First-principles data

r2SCAN+U+V (U and V by linear response) gives triplite-type Co2(PO4)F (element: Co) a maximum local magnetic moment (r2SCAN+U+V) of 2.67 μ_B.